Computed values

## AlMg2Li3Y3La3 [Imm2]
HSEsol results
density of states N(E) averaged over approximately E_F ± 0.4 eV: 0.915 states/eV per atom

## SrCo2Ge2 [Fmmm]
optB86b-vdW results
density of states N(E) averaged over approximately E_F ± 0.4 eV: 0.590 states/eV per atom

## HfZrVN3 [P-6m2]
r2SCAN+SOC results
density of states N(E) averaged over approximately E_F ± 0.4 eV: 0.518 states/eV per atom

## Au3Cu5 [Cmmm]
HISS results
density of states N(E) averaged over approximately E_F ± 0.4 eV: 0.217 states/eV per atom

## Ni6Rh3ScY2 [C2/m]
GGA-PBEsol results
density of states N(E) averaged over approximately E_F ± 0.4 eV: 1.111 states/eV per atom
spin polarisation near the Fermi level: -17.62 %
polycrystalline shear modulus in the Voigt-Reuss-Hill approximation: 63.81 GPa
isotropic Young's modulus in the Voigt–Reuss–Hill (VRH) scheme: 168.7 GPa
ω_max(Γ) of the simulation cell: 267.6 cm-1
maximum site-projected spin moment: 0.345 Bohr magnetons

## Al6Ni4NbTa [I4/mmm]
r2SCAN+rVV10 results
density of states N(E) averaged over approximately E_F ± 0.4 eV: 0.403 states/eV per atom

## Sn8Au2NiCo [I4/mmm]
r²SCAN results
density of states N(E) averaged over approximately E_F ± 0.4 eV: 0.461 states/eV per atom
ω_max(Γ) of the simulation cell: 165.4 cm-1
energy relative to the composition-weighted average of CoAuSn4 and NiAuSn4 in their P4/mmm forms: -0.247 meV/atom

## SnZnCu2Se2S2 [Cmm2]
rev-vdW-DF2 results
density of states N(E) averaged over approximately E_F ± 0.4 eV: 0.214 states/eV per atom
energy relative to the composition-weighted average of Cu2ZnSnS4 and Cu2ZnSnSe4 in their P-42m forms: 6.408 meV/atom

## Sr2Pd2Mn2Si3Ge [C2]
GGA-PBEsol results
density of states N(E) averaged over approximately E_F ± 0.4 eV: 0.634 states/eV per atom
spin polarisation near the Fermi level: 1.00 %
polycrystalline shear modulus in the Voigt-Reuss-Hill approximation: 49.29 GPa
isotropic Young's modulus in the Voigt–Reuss–Hill (VRH) scheme: 123.4 GPa
ω_max(Γ) of the simulation cell: 327.6 cm-1
maximum site-projected spin moment: 2.849 Bohr magnetons

## InSnBi [F-43m]
SOGGA results
remark: doubtful
density of states N(E) averaged over approximately E_F ± 0.4 eV: 0.450 states/eV per atom

## SnPbC3Si3 [Pm]
SOGGA results
density of states N(E) averaged over approximately E_F ± 0.4 eV: 0.263 states/eV per atom

## Bi10SrBa [C2/m], +6.75% [010]/[100] shear strain
vdW-DF-cx results
density of states N(E) averaged over approximately E_F ± 0.4 eV: 0.521 states/eV per atom

## Al2Ge2Se3S [Fmm2]
GGA-PBEsol results
density of states N(E) averaged over approximately E_F ± 0.4 eV: 0.224 states/eV per atom
ω_max(Γ) of the simulation cell: 448.9 cm-1

## Al3Ga2O8 [C2/m], (010) in-plane biaxial strain of +2%
GGA-PBEsol results
density of states N(E) averaged over approximately E_F ± 0.4 eV: 0.413 states/eV per atom
strain energy: 8.374 meV/atom
average of the two in-plane principal stresses (tension taken as positive): 6.572 GPa

## PbSnLa6O4 [Cmmm]
LDA results
density of states N(E) averaged over approximately E_F ± 0.4 eV: 0.473 states/eV per atom

## SrRu2Si2 [I4/mmm]
r²SCAN results
density of states N(E) averaged over approximately E_F ± 0.4 eV: 0.373 states/eV per atom
ω_max(Γ) of the simulation cell: 423.7 cm-1

## Cu8NbTaTi2 [C2/m]
vdW-DF-cx results
density of states N(E) averaged over approximately E_F ± 0.4 eV: 0.463 states/eV per atom

## Mn4BC [I422]
HSE results
density of states N(E) averaged over approximately E_F ± 0.4 eV: 0.639 states/eV per atom
ω_max(Γ) of the simulation cell: 620.2 cm-1

## Pd3CaSr2Si6 [C2/m], with the lattice vectors of Sr2CaNi3Si6
AM05 results
density of states N(E) averaged over approximately E_F ± 0.4 eV: 0.282 states/eV per atom

## ZrTa2N3 [P-62c]
HSE results
density of states N(E) averaged over approximately E_F ± 0.4 eV: 0.181 states/eV per atom

## Ni2TiHfSi8 [P2/m]
r2SCAN-L results
density of states N(E) averaged over approximately E_F ± 0.4 eV: 0.373 states/eV per atom

## Al2Au3Ca [P6/mmm]
r²SCAN results
remark: doubtful
density of states N(E) averaged over approximately E_F ± 0.4 eV: 0.388 states/eV per atom

## ScHfB4 [P6/mmm], m/n superlattice, m = 1, n = 1
HSE results
density of states N(E) averaged over approximately E_F ± 0.4 eV: 0.180 states/eV per atom

## Pt6W3CrV2 [C2/m]
GGA-PBEsol results
remark: not the ground state
density of states N(E) averaged over approximately E_F ± 0.4 eV: 0.817 states/eV per atom
spin polarisation near the Fermi level: 5.90 %
polycrystalline shear modulus in the Voigt-Reuss-Hill approximation: 157.8 GPa
isotropic Young's modulus in the Voigt–Reuss–Hill (VRH) scheme: 400.3 GPa
ω_max(Γ) of the simulation cell: 246.1 cm-1
maximum site-projected spin moment: 1.587 Bohr magnetons

## 1T-titanium disulfide [P-3m1]
LDA (VWN) results
density of states N(E) averaged over approximately E_F ± 0.4 eV: 0.265 states/eV per atom

## Zr3HfSe6Te2 [P3m1], (0001) in-plane biaxial strain of -1.5%
rev-vdW-DF2 results
density of states N(E) averaged over approximately E_F ± 0.4 eV: 0.239 states/eV per atom

## NiCo2RuSi8 [P4/mmm], (001) in-plane biaxial strain of +2%
BLYP results
density of states N(E) averaged over approximately E_F ± 0.4 eV: 0.388 states/eV per atom

## NiFe2Si [Imm2]
rev-vdW-DF2 results
density of states N(E) averaged over approximately E_F ± 0.4 eV: 0.869 states/eV per atom
spin polarisation near the Fermi level: -40.73 %
maximum site-projected spin moment: 2.497 Bohr magnetons

## GaAl2Zn3Ir6 [Immm], +3.6% [001]/[010] shear strain
MS-PBEl results
density of states N(E) averaged over approximately E_F ± 0.4 eV: 0.322 states/eV per atom

## Ta2Nb2Au [C2/m]
GGA-PBEsol results
density of states N(E) averaged over approximately E_F ± 0.4 eV: 0.917 states/eV per atom
polycrystalline shear modulus in the Voigt-Reuss-Hill approximation: 63.30 GPa
isotropic Young's modulus in the Voigt–Reuss–Hill (VRH) scheme: 171.7 GPa
ω_max(Γ) of the simulation cell: 222.0 cm-1
energy relative to the composition-weighted average of Ta4Au and Nb4Au in their I4/m forms: -1.754 meV/atom
ν_VRH: 0.356

## WIrRh2 [Cmcm]
LAK results
density of states N(E) averaged over approximately E_F ± 0.4 eV: 0.643 states/eV per atom

## SnAuHf6 [Pm-3]
r2SCAN+SOC results
density of states N(E) averaged over approximately E_F ± 0.4 eV: 0.757 states/eV per atom